{"compound": "clean Mo(110)", "system": "reaction Me* → CH2* + H* (ligand's decomposition on a metal; following CH4 → Me* + H), surface supercell of 1.12 nm²", "method": "transition-state theory on r2SCAN+rVV10", "log10(k/s⁻¹) at 100 °C": 5.7, "log10(k/s⁻¹) at 200 °C": 7.3, "log10(k/s⁻¹) at 300 °C": 8.3, "log10(k/s⁻¹) at 400 °C": 9.1}